Compound	Symmetry	Case	Functional	Average distance from Nb to its 8 nearest neighbors [Å]	Average distance from Ta to its 8 nearest neighbors [Å]
Ti2TaNb	P21/m	2 + 2 superlattice	r2SCAN meta-GGA	2.853	2.856